According to PBE0-D3(BJ)//ωB97X-D3(BJ), the reactant complex of the gas-phase reaction Hf(CH3O)3Cp + SiF(OH)(OSiH3)2 → Hf(OSiF(OSiH3)2)(CH3O)3 + CpH (singlet; second reactant: a molecular model of a silanol beside a fluoride; surface modeled: silica) (remark: not checked against measurements) has a relative enthalpy at 298 K (vs. separated reactants) of -63.2 kJ/mol. At the r²SCAN level, an H atom (neighbours Zn at 1.59 Å (which has 3 O), Zn at 1.65 Å (3 O); nearest O at 2.55 and 2.62 Å) at an O vacancy holding one H (charge -1; as H on metal; the missing O was bonded to 1 Ga and 2 Zn; nearest metals Zn at 1.6 Å, Ga at 1.7 Å, Zn at 2.1 Å, Zn at 2.8 Å and Zn at 3.7 Å) in low-density amorphous structure of InGaZnO₄ at 5.24 grams per cubic centimetre (remark: such values missed their lab check, which had only other elements; a learned potential made the glass; it may ionize in a larger cell; metals trap two of the electrons, and in HSE06 such forms are almost never as stable as charge +1) shows a ²H quadrupole coupling constant C_Q of 0.077 MHz and a quadrupole asymmetry parameter η of 0.42. According to r²SCAN, Al replacing Si at the (011) twin boundary of C54-type TiSi₂ (0.88 nm⁻² solute, setting a < b < c) (remark: not checked against measurements; the solute's site lies off the boundary plane) has a segregation energy at the most favorable site relative to the corresponding bulk TiSi₂ site, negative if segregating of 0.01 eV. At the GGA-PBEsol level, amorphous W₃₆Si₅₄N₁₀ (a-W₃₆Si₅₄N₁₀) (quenched from the melt) (remark: a learned potential made the glass) shows a typical N–N nearest-neighbor distance of 2.88 Å, a typical interatomic distance from nitrogen to the closest tungsten of 2.05 Å, a typical interatomic distance from nitrogen to the closest silicon of 1.78 Å, a typical W–W nearest-neighbor distance of 2.78 Å, a typical interatomic distance from tungsten to the closest silicon of 2.48 Å and a typical Si–Si nearest-neighbor distance of 2.47 Å. According to harmonic transition-state theory on RPBE//rev-vdW-DF2, the MoSi₂(101̄1) surface reaction SiFI* → SiF* + I* (hexagonal crystal structure, Si-terminated slab) (remark: the surface itself rearranges) has a log10 of the forward rate constant in s⁻¹ at 200 °C of 9.2, a log10 of the forward rate constant in s⁻¹ at 300 °C of 9.8, a log10 of the forward rate constant in s⁻¹ at 400 °C of 10.2 and a log10(k_rev/s⁻¹) at 300 °C, per site at unit coverages of 5.5. At the HISS level, chlorine interstitial (Cl_i) in a-In-Ga-Zn-O with In:Ga:Zn = 1:4:1 (site with chloride when q = -1, Cl–Ga and Cl–In bond lengths 2.30 and 2.55 Å respectively, n-type limit with EF at the CBM, vs. 1/2 Cl₂) (remark: a learned potential made the glass; not checked against measurements; one site in one model; includes a lasting rearrangement of the glass) shows a ΔEf (charge -1) of -1.39 eV. At the HSE level, a Si dangling bond bonded to three C atoms near the interface between nitrided SiO₂ and the polar faces of 4H-SiC (0.7 Å into the 4H-SiC from interface 1, the Si face, (0001), of 4H-SiC against nitrided SiO2, total charge 0, reaction: Si• + H2 → Si-H + H) (remark: one path at one site in one model; this method missed its lab check) shows a forward barrier height of 0.61 eV. According to HSE, an N dangling bond (backed by two Si) near the interface of Si3N4 on the polar faces of GaN (3.3 Å into the amorphous Si3N4 from interface 2, the N face, (000-1), of GaN against Si3N4, total charge 0, reaction: N-H → bare N + H on a nearby anion) (remark: one path at one site in one model; the reactants have a lower arrangement; not checked against measurements) has a forward barrier height of 1.72 eV and a reaction energy, ΔE of 1.27 eV. At the transition-state theory on r2SCAN+rVV10 level, WF6 adsorbed on a full inhibitor layer of acetylacetone (enol) (bound by Hacac → C5H7O2* + ½ H2; 3.4 per nm²), less one molecule per cell, on clean TiN(100) (1.78 nm² periodic slab model) (remark: not checked against measurements; it binds more strongly between the inhibitors; its electronic state is in doubt; the adsorbed precursor is ionized, so this holds only at about one per cell; with estimated vibrations) shows an Ea(molecular desorption, 400 °C) in the Arrhenius rate law of 1.12 eV, a log10 of the pre-exponential for desorption of the adsorbed molecule without reaction, in s⁻¹, at 400 °C of 15.5, a log10 of the molecular desorption rate constant in s⁻¹ at 250 °C of 4.7, a log10 of the molecular desorption rate constant in s⁻¹ at 400 °C of 7.1 and a log10 of the molecular desorption rate constant in s⁻¹ at 550 °C of 8.6. According to PBE0-D3(BJ) on r2SCAN+rVV10 geometries, the reaction Si-O + NH3 → Si-NH2 + H-O of one molecule with one Si-O bond in amorphous silicon oxycarbide with 9% C and no H (modelled as Si42C10O64) (at one 1.66 Å bond picked as typical, with the attacked Si bonded to 3 O and 1 C, and the leaving O to 2 Si at an angle of 129° to the bond) (remark: not checked against measurements; the glass is a bond-switching model; other bonds change too) has a reactant complex energy with respect to the isolated molecule and the empty glass of -0.67 eV. At the HSE06 (relaxed in HSE06) level, amorphous indium gallium oxide (3:1 In:Ga) with one O replaced by N (O site with d(O–Ga) = 1.85 Å and d(O–In) = 2.17, 2.31, 2.32 Å in the defect-free cell, εF at CBM, μ = ½E(N₂) and ½E(O₂)) (remark: a learned potential made the glass; not checked against measurements, and a related check on crystals missed; one site in one model) shows a ΔEf (charge -1) of 3.77 eV. At the ωB97M(2)//PBE0-D3(BJ) level, the gas-phase reaction BH2(NiPr2) → BH2(NHiPr) + propene (remark: not checked against measurements) shows a ΔH^‡(298 K), single step of 350.2 kJ/mol. According to optB88-vdW//rev-vdW-DF2, the reaction AlH3(N(CH3)3)* → AlH3* + N(CH3)3* on Al/Ni-terminated NiAl(110) precovered with 1.8 (Cp) per nm² (periodic surface cell of 1.64 square nanometres) (remark: the same calculation in rev-vdW-DF2 missed its lab check on clean surfaces' barriers; only an estimate, as no saddle converged; the clean surface's cell may differ in width; the clean surface's value is doubtful) has an ETS(covered) − ETS(clean), both relative to the gas phase of -0.05 eV. According to r2SCAN-D4//ωB97X-D3(BJ), gaseous BS⁺ (triplet, cation of: boron monosulfide) (remark: the singlet is spin-contaminated, so the true gap is probably about twice this) has a triplet-to-singlet electronic energy change of 0.10 eV. At the HSE level, Al on Hf's site next to a vacancy of O in HfZrO4 (Pc) (polar orthorhombic phase, Hf and Zr in alternate (001) planes, charge 0, spin 1/2, on the O site with 2 Hf and 2 Zr at a mean 2.19 Å, about C1 symmetry, nucleus: Zr with 6 O at 2.04 to 2.28 Å, 3.45 Å from the atom with the most spin) (remark: hardly checked against measurements for such a metal; the orbital term is left out, and may be large; the isotropic part lacks core polarization) shows a b(⁹¹Zr) (axial hf coupling, A∥ = a + 2b) of -8.19 MHz. At the r2SCAN-D4//ωB97X-D3(BJ) level, the gas-phase dissociative ionization e⁻ + n-C4F9 → n-C3F7 + CF2⁺ + 2 e⁻ (parent molecule: nonafluorobutyl radical) (remark: not checked against measurements) shows a thermodynamic energy threshold E_thr at 0 K of 13.38 eV. At the HSE06 + a hydrogenic model with r2SCAN's band mass level, a Be-for-In substitution (Be_In) in InAs (remark: spin-orbit coupling matters here, and is left out; this method missed its lab check) shows a (0/-) level relative to the valence band maximum of 0.02 eV and a (0/-) level's depth below the conduction band minimum of 0.40 eV. According to r²SCAN, a P–S defect pair (P_Si–S_O) in alpha-quartz SiO₂ (charge -1, atom: Si with 3 O at 1.63 to 1.64 Å and 1 S at 2.01 Å, 1.9 Å from the defect) has a net Bader charge on Si in the ground state of 3.08 e and a change in Si Bader charge relative to the perfect crystal of -0.15 e. According to RPBE, Ni at the Mo(110)/β-Si₃N₄(0001) coincidence interface (area per solute 1.05 nm², supercell with 15:2 surface cells, rotation angle 19.5°, in-plane strains in Si₃N₄ of 3.6% and 1.5%) (remark: not checked against measurements; an idealized interface, with no sites tried inside the Si3N4) has a minimum segregation energy over all sites, relative to a substitutional site in bulk Mo (negative if bound) of -1.52 eV. At the optB88-vdW//rev-vdW-DF2 level, CH₃O(ads) → HCHO(ads) + H(ads) on Si-terminated Mo₃Si(110) (remark: the same calculation in rev-vdW-DF2 missed its lab check) shows an activation energy (Ea) relative to the adsorbed reactant state of 1.25 eV. According to rev-vdW-DF2 on r2SCAN+rVV10 geometries, one Kr atom in sp²-bonded a-BN (at the migration bottleneck of one model cell, inside a ring containing 8 B and 8 N, centre 2.02 Å from the nearest atom of the guest-free glass, minimum guest–host distance 2.48 Å (Kr–B)) (remark: not checked against measurements; the glass is a bond-switching model) has an ETS − E_gas for permeation (TS: highest point of the easiest path through the glass, gas: free-gas reference state) of 2.76 eV and an ETS − E_min for diffusion (TS: highest point of the easiest path through the glass, min: lowest-energy site) of 2.44 eV. According to r2SCAN with half a core hole, an O atom (neighbours Zn at 1.89 Å (which has 4 O), Zn at 1.98 Å (5 O), In at 2.13 Å (6 O), In at 2.22 Å (4 O); 3.19 Å from the defect) at an O vacancy (charge 0; the missing O was bonded to 2 In and 2 Zn; nearest metals Zn at 1.5 Å, In at 1.9 Å, In at 2.4 Å, Zn at 2.6 Å and Zn at 3.0 Å) in a-InZnO (In:Zn = 1:3) (convolved with a 1 eV broadening function, energies calibrated on the observed peak of ZnO) (remark: not checked against measurements; a learned potential made the glass; it may ionize in a larger cell; includes a lasting rearrangement of the glass) has a X-ray absorption cross-section σ at O K-edge peak 1 of 2 of 1.13 Mb and a σ_abs at O K-edge peak 2 of 2 of 0.47 Mb. At the PBEsol ΔSCF on HSE06 geometries level, the mean line of the regular O atoms inside the amorphous SiO2 on the channel's lower face in a stack of HfO₂/SiO₂ gate stack on Si(001) (remark: one small model of the interface; includes this model's interface dipole) shows an O 1s core-electron binding-energy shift ΔEb against the interior average of the amorphous SiO₂ on the top face of the channel of 0.03 eV. At the r2SCAN+rVV10//rev-vdW-DF2 level, the reaction Ta(N(CH3)2)2(NH)* → Ta(N(CH3)2)2* + NH* on N-terminated ε-TaN(10-11) (remark: this method puts whole depositions too far uphill) shows a reaction energy E_rxn, non-interacting separate adsorbates of 0.55 eV. According to r2SCAN+rVV10, wurtzite GaN with 25% Mg and 8.33% Mo on the cation sublattice (cell and ions relaxed to zero stress, one Ga₃₂Mg₁₂Mo₄N₄₈ SQS cell, single ferroelectric domain) (remark: not checked against measurements; the gap is narrow, which makes responses unsure) has a second-order elastic constant C11 of 273 GPa, a second-order elastic constant C12 of 114 GPa, a second-order elastic constant C13 of 94 GPa, a second-order elastic constant C33 of 275 GPa and a second-order elastic constant C44 of 74 GPa. At the r²SCAN level, AuScSi (P6̄m2) (r²SCAN geometry) shows a ballistic-limit conductance per cross-sectional area, current crossing the (0001) plane of 0.0603 ×10¹⁵ S/m², a ballistic-limit conductance per cross-sectional area, current crossing the (101̄0) plane of 0.0668 ×10¹⁵ S/m², a ballistic-limit conductance per cross-sectional area, current crossing the (112̄0) plane of 0.0668 ×10¹⁵ S/m² and a ballistic-limit conductance per cross-sectional area, current crossing the (101̄1) plane of 0.0690 ×10¹⁵ S/m². At the DFT-LDA level, wurtzite AlN alloyed with Er at 16.7% of the cation sites (zero stress, one Al₄₀Er₈N₄₈ special quasirandom structure (SQS)) shows a longitudinal sound velocity v33^D of 8.13 km/s. At the B3LYP-D4/C-PCM level, OH⁻-mediated Ge–Si bond scission in the SiGe model cluster Ge(SiH₃)F₂-SiH₃ in water (plus 3 explicit H2O, etchant conc. 1 M, proceeding associatively) (remark: this method missed its lab check; ωB97M-V's barriers for Ge and SiGe are far above those from measured etch rates) shows a free energy difference at 25 °C between the two points that fix the ωB97M-V barrier (upper minus lower) of 123.4 kJ/mol. At the r2SCAN+rVV10 level, a free-standing (001) film of 6 cation layers cut from non-polar orthorhombic (Pbcn) ZrO2 (indexed on a 5.0 × 5.6 × 5.2 Å cell, with 2 H2O taken up on each face per 28 Å² cell) (remark: not checked against measurements; the Pbcn crystal isn't quite a minimum; it may have no barrier to the lower form; only metastable) shows a Δd_1,2/d_bulk (cation layers counted from the surface, average of both surfaces) of -0.5 %, a Δd_2,3/d_bulk (cation layers counted from the surface, average of both surfaces) of 0.5 % and a Δd_3,4/d_bulk (cation layers counted from the surface, average of both surfaces) of -0.3 %. At the r2SCAN-D4//rev-vdW-DF2 level, solid Zr(C9H19O4Si2)2(OSiMe3)2 (C9H19O4Si2 has SMILES C[Si](C)(C)OC(=O)C=C([O-])O[Si](C)(C)C) (molecular crystal, space group C2/c, 2 formula units per primitive cell) (remark: the same calculation in rev-vdW-DF2 missed its lab check on differences between like compounds; melting and decomposition are ignored; this method overstates metal-organics' vapor pressures, on average over tenfold; the volume may be wrong, to judge by measurements) shows a decadic logarithm of the saturation pressure p_sat in Pa at 25 °C of -1.7, a decadic logarithm of the saturation pressure p_sat in Pa at 75 °C of 1.8, a decadic logarithm of the saturation pressure p_sat in Pa at 125 °C of 4.5, a decadic logarithm of the saturation pressure p_sat in Pa at 175 °C of 6.5 and a T_sub(P_vap = 1 Torr) of 353 K. According to RPBE on rescaled r2SCAN geometries (VASP), substitutional Nb solute on the Sc site at a coherent (111) twin boundary in ScAl₃ (Pm3̄m) (mirror-type twin boundary, with respect to the same species on its bulk site) (remark: not checked against measurements; the reference site may not be converged) has an E_site at d = 0.0 Å from the fault center (next to 12 Al) of 0.084 eV and an E_site at d = 2.3 Å from the fault center (next to 12 Al) of 0.005 eV. At the ωB97M-V//ωB97X-D3(BJ) level, the gas-phase dissociation Mo(NtBu)2Cl⁺ → Mo(NtBu)Cl⁺ + NtBu (remark: not checked against measurements) shows an energy of dissociation at 0 K of 4.24 eV.